{"compound": "clean (110)-oriented RuAl surface", "system": "surface Ru atom (bonded to 6 Al and 4 Ru, and to Cl of the adsorbate; 0.1 Å above the adsorbate-free surface's top heavy atom; one of 2 alike) beside reacted AlCl3 (split into AlCl2 (on Ru) and Cl (on Al and Ru)), coverage 1.00 × 10¹⁴ cm⁻²", "method": "PBEsol ΔSCF on r2SCAN+rVV10 geometries", "remark": "its lab check passed, but had no case like this; other products may be lower", "EB(Ru 3d5/2) − EB(substrate Ru 3d5/2) [eV]": -0.03}